DFT results

Q: What does r2SCAN with semicore states give for a Zn atom (bonded to 4 O at 1.88 to 2.07 Å) in amorphous InGaZnO4 of low density (5.24 g/cm³) (defect-free, quenched sample 4) (remark: such values missed their lab check; a learned potential made the glass)?
A: The ⁶⁷Zn quadrupole coupling C_Q (eQV_zz/h) is -29.2 MHz.